Simulation summary

PdGaAl (space group I4mm, tetragonal), Sn on the Ga site (Sn(Ga)), 1-in-9 replacement
functional: hybrid DFT (HSE06)
substitution energy E_sub: 1.0 eV

V9W4 (space group R-3m, rhombohedral), neutral vanadium vacancy (Vac(V)) (6-fold site), supercell size: 52 atoms, chemical potential limit: V-rich
functional: PET-MAD-S 1.6 (machine-learned potential)
defect formation enthalpy ΔHf: 2.2 eV

SrMg6La5, (001) slab, thickness ≈ 8 Å, indexed as {110} in the underlying cubic cell, Nd substituted for the outermost La
functional: DFT-PBEsol
spin polarization around the Fermi energy: 61.18 %
largest local magnetic moment (spin contribution): 3.753 μB

MgCd3S3Se (space group Cm), neutral Cd vacancy (next to 2 S and 2 Se), 48-atom cell
functional: PBEsol+D3
remark: doubtful: the moment doesn't fit the electron count, so bands are partly filled on this k-mesh
calculated largest gap near EF: 1.108 eV
calculated HOMO-LUMO gap: 0.000 eV